Sulfur-site nitrogen (NS) in cubic Cu3AsS4 in P-43m (1 in 16) was studied in DFT (r2SCAN), where its density of states within about 0.4 eV of the Fermi level equals 0.412 states/eV per atom.

orthorhombic ordered Ta0.75Nb0.25P in Imm2 was studied in rMS-RPBEl, where its density of states within about 0.4 eV of the Fermi level equals 0.221 states/eV per atom.